First-principles data

At the HSE06-D3(BJ)//r²SCAN+rVV10 level, the reaction O-H* + SnCl4 → O-SnCl3* + HCl on methylated amorphous SiO2 (a model of SiOCH), with 2.8 Si-CH3 and 1.4 OH per nm² (1.45 nm² cell) (remark: r2SCAN+rVV10 missed its lab check on barriers; one patch of a glass that a learned potential made; the slab may have a lower form) shows a barrier height measured from the adsorbed state of 0.84 eV and a TS energy relative to separated reactants of 0.17 eV.
According to r²SCAN+rVV10, the reaction BCl3(g) → BCl2* + Cl* (dissociative adsorption) at two neighbouring atoms of a step's edge (bare Si and bare Si) on H-covered Si(001)-(2×1) with unrebonded SB step edges, apart from the reacting sites (4.73 nm² supercell) (remark: this method missed its lab check on barriers; a spin crossing wasn't calculated; no saddle was found) has a ΔE‡ (from the start of the path) of 0.00 eV.